Simulation summary

amorphous InGaZnO4, Ga atom (bonded to 4 O; 3.42 Å from the defect) at an O vacancy (charge +2; the missing O was bonded to 1 In and 3 Zn; nearest metals Zn at 2.0 Å, Zn at 2.1 Å, In at 2.3 Å, Zn at 2.6 Å and In at 3.2 Å) by LAK on r2SCAN geometries (remark: such values missed their lab check; a learned potential made the glass) -> ⁷¹Ga quadrupole coupling constant (C_Q) -18.9 MHz